{"compound": "Ni2LaGe2", "space_group": "I4/mmm", "system": "(100)-oriented surface, film 4.2 angstroms in thickness", "method": "PBEsol", "DOS within ~0.2 eV of E_F [states/eV per atom]": 0.890}